Calculations on an O atom (neighbours Ga at 1.82 Å (which has 4 O), Ga at 1.91 Å (4 O), Ga at 1.92 Å (4 O); 1.84 Å from the defect) at an O vacancy (charge +2; the missing O was bonded to 1 In and 2 Ga; nearest metals Ga at 1.9 Å, Ga at 2.2 Å, In at 2.7 Å, Ga at 3.2 Å and Zn at 3.5 Å) in reduced-density amorphous InGaZnO4 (ρ = 5.24 g cm⁻³) with r2SCAN with a full core hole (remark: such values missed their lab check; a learned potential made the glass) yield a shift of the onset of the O K-edge absorption (relative to the same atom without the defect) of -0.35 eV and a shift of the centroid of the O K-edge absorption (relative to the same atom without the defect) of 0.25 eV.

With r2SCAN with half a core hole, we obtain for an O atom (neighbours Zn at 1.93 Å (which has 4 O), Zn at 1.94 Å (4 O), Zn at 1.96 Å (4 O), Zn at 2.06 Å (5 O); 3.55 Å from the defect) at an O vacancy (charge 0; the missing O was bonded to 4 Zn; nearest metals Zn at 1.5 Å, Zn at 1.6 Å, Zn at 2.3 Å, Zn at 2.4 Å and Zn at 3.6 Å) in amorphous Ga-Zn-O with Ga:Zn = 1:5 (remark: such values missed their lab check; a learned potential made the glass) a shift of the onset of the O K-edge absorption (relative to the same atom without the defect) of -0.22 eV and a shift of the centroid of the O K-edge absorption (relative to the same atom without the defect) of 0.21 eV.